Calculated properties

compound & symmetry & case & theory & remark & result \\
\hline
C-type (bixbyite) Y2O3(111) without adsorbates & - & surface O atom (bonded to 3 Y, and to C of the adsorbate; 0.3 Å below the adsorbate-free surface's top heavy atom) beside intact adsorbed HCOOH, θ = 0.52 nm⁻² & r2SCAN on r2SCAN+rVV10 geometries & at best metastable, as a reacted form is lower & Bader atomic charge q(O) in the electronic ground state -1.33 e; Bader charge of O with the core hole (hole charge included) -0.78 e \\
amorphous SiO2 surface with OH at an areal density of 4.1 nm⁻² & - & surface O atom (bonded to H and Si, and to Nb of the adsorbate; level with the adsorbate-free surface's top heavy atom) beside the adsorbed product of the step O-H* + O-NbF4* → (O)2NbF3* + HF (earlier: NbF5 monomer binds at O-H and loses F as HF), θ = 0.69 nm⁻² & r2SCAN on r2SCAN+rVV10 geometries & one small patch, and a learned potential made the glass; the surface is metastable, as it has a lower form; the product may have lower forms & Bader atomic charge q(O) in the electronic ground state -1.42 e; Bader charge of O with the core hole (hole charge included) -0.98 e \\
amorphous Ta2O5 surface with OH at an areal density of 4.7 nm⁻² & - & surface O atom (bonded to Ta, and to Zr of the adsorbate; 1.0 Å below the adsorbate-free surface's top heavy atom) beside the adsorbed product of the step O-Zr(C5H5)(NMe2)2* + H2O → O-Zr(C5H5)(NMe2)(OH)* + HNMe2 (earlier: ZrCp(NMe2)3 binds at O-H and loses NMe2 as HNMe2), θ = 0.79 nm⁻² & r2SCAN on r2SCAN+rVV10 geometries & one small patch, and a learned potential made the glass; the surface is metastable, as it has a lower form; the product may have lower forms & Bader atomic charge q(O) in the electronic ground state -1.21 e; Bader charge of O with the core hole (hole charge included) -0.74 e \\
hafnium zirconate & Pc & nearest-neighbor C(O)–Ga(Hf) pair, polar orthorhombic, layer-by-layer Hf/Zr ordering on (001), defect charge -3, O site (nearest neighbors: 2 Hf at 2.12–2.24 Å, 2 Zr at 2.15–2.26 Å) & DFT-r2SCAN & - & q_Bader(O) for one atom 2.3 Å from the defect center -1.32 e; q_Bader(O) for one atom 2.4 Å from the defect center -1.31 e; q_Bader(O) for one atom 2.5 Å from the defect center -1.32 e; q_Bader(O) for one atom 2.6 Å from the defect center -1.29 e; q_Bader(Zr) for one atom 2.6 Å from the defect center 2.48 e; q_Bader(O) for one atom 2.8 Å from the defect center -1.33 e \\
hydroxylated α-Al2O3(0001), with 5.1 terminal OH and 5.1 bridging OH per nm² & - & surface O atom (bonded to H and Al, and to Si of the adsorbate; donating an H bond to O; 0.1 Å below the adsorbate-free surface's top heavy atom) beside reacted SiMe3Cl (split into C3H9Si (on O) and Cl (on Al)), coverage 0.73 per nm² & r2SCAN on r2SCAN+rVV10 geometries & other products may be lower & Bader atomic charge q(O) in the electronic ground state -1.53 e; Bader charge of O with the core hole (hole charge included) -0.94 e \\
bare (010)-oriented β-Ga2O3 surface & - & surface O atom (bonded to 2 Ga, and to Si of the adsorbate; 0.1 Å above the adsorbate-free surface's top heavy atom) beside reacted trisilylamine (split into H8NSi3 (on Ga and O) and H (on Ga)), θ = 0.73 nm⁻² & r2SCAN on r2SCAN+rVV10 geometries & the surface is metastable, as it has a lower form; other products may be lower & Bader atomic charge q(O) in the electronic ground state -1.49 e; Bader charge of O with the core hole (hole charge included) -0.88 e \\
aminated monoclinic HfO2(001) slab with 3.8 NH2 and 3.8 OH per nm², both in bridge sites & - & surface O atom (bonded to H and 2 Hf; accepting an H bond from O; 0.3 Å below the adsorbate-free surface's top heavy atom) beside reacted Cl2 (split into Cl (on Hf) and Cl (on N)), θ = 0.95 nm⁻² & r2SCAN on r2SCAN+rVV10 geometries & the surface is metastable, as it has a lower form; other products may be lower & Bader atomic charge q(O) in the electronic ground state -1.35 e; Bader charge of O with the core hole (hole charge included) -0.87 e \\
rhombohedral lanthanum aluminum oxide & R-3c & nearest-neighbor N(O)–H(i) pair, charge 0, atom: O with 2 Al at 1.91 Å and 4 La at 2.44 to 2.82 Å, 4.7 Å from the defect & DFT-r2SCAN & - & ground-state q_Bader(O) -1.55 e; O Bader charge variation ΔQ with respect to the perfect lattice 0.00 e \\
zircon-type hafnium orthosilicate & - & nearest-neighbor Ti(Hf)–V(Hf) pair, in the q = 0 charge state & DFT-r2SCAN & - & q_Bader(O) for one atom 3.1 Å from the defect center -0.85 e; mean QTAIM charge q(O) of 2 atoms 3.4 Å from the centre of the defect -1.45 e; q_Bader(O) for one atom 3.7 Å from the defect center -1.45 e; q_Bader(Si) for one atom 3.8 Å from the defect center 3.18 e; q_Bader(O) for one atom 3.8 Å from the defect center -1.44 e; q_Bader(O) for one atom 4.0 Å from the defect center -1.43 e \\
hydroxylated bixbyite In2O3(111), with 3.4 bridging OH per nm² & - & surface O atom (bonded to H and In, and to Al of the adsorbate; 0.8 Å above the adsorbate-free surface's top heavy atom) beside the adsorbed product of the step O-H* + AlCl3 → O-AlCl2* + HCl, coverage 0.56 per nm² & r2SCAN on r2SCAN+rVV10 geometries & the product may have lower forms & Bader atomic charge q(O) in the electronic ground state -1.43 e; Bader charge of O with the core hole (hole charge included) -0.86 e \\
hydroxylated monoclinic ZrO2(-111), with 4.5 bridging OH per nm² & - & O atom (in OS; bonded to S, and to Zr of the surface) of reacted SOCl2 (split into OS (on O and Zr), HCl (with H from the slab, on Zr) and Cl (on Zr)), coverage 0.75 per nm² & r2SCAN on r2SCAN+rVV10 geometries & other products may be lower & Bader atomic charge q(O) in the electronic ground state -1.31 e; Bader charge of O with the core hole (hole charge included) -0.76 e; number of electrons gained by the adsorbate on core-hole formation from Bader analysis, which overestimates the charge transfer 0.37 \\
fluorinated wurtzite ZnO(10-10), with 11.9 F per nm² & - & surface O atom (bonded to 3 Zn; 2.7 Å below the adsorbate-free surface's top heavy atom) beside intact adsorbed pyridine, coverage 0.75 per nm² & r2SCAN on r2SCAN+rVV10 geometries & the surface is metastable, as it has a lower form; a bond of the surface opens & Bader atomic charge q(O) in the electronic ground state -1.24 e; Bader charge of O with the core hole (hole charge included) -0.77 e \\
rutile GeO2 & P42/mnm & Au on Ge's site, charge +1 & DFT-r2SCAN & - & mean QTAIM charge q(O) of 6 atoms 2.0 Å from the centre of the defect -1.07 e; mean QTAIM charge q(Ge) of 2 atoms 2.9 Å from the centre of the defect 2.60 e; mean QTAIM charge q(O) of 4 atoms 3.3 Å from the centre of the defect -1.29 e; mean QTAIM charge q(O) of 3 atoms 3.5 Å from the centre of the defect -1.29 e; q_Bader(Ge) for one atom 3.5 Å from the defect center 2.59 e; mean QTAIM charge q(O) of 2 atoms 5.2 Å from the centre of the defect -1.29 e \\